DFT results

We ran r2SCAN meta-GGA on RbKCaSnO4 [P2/m] (+1.5% biaxial strain in the (001) plane) and found that its volume is 15.7 Å³/atom.

We ran PET-MAD-S 1.6 (machine-learned potential) on tristrontium dinitride [C2/m] and found that its volume is 21.2 Å³/atom.